First-principles data

Sc substituting for Al at the Σ11 (113)[1-10] symmetric tilt grain boundary in L12 Al3Sc, 0.9 solute atoms per nm²
functional: RPBE
remark: not checked against measurements
segregation energy from the same sort of site in bulk Al3Sc (negative if bound) (most stable site): -0.51 eV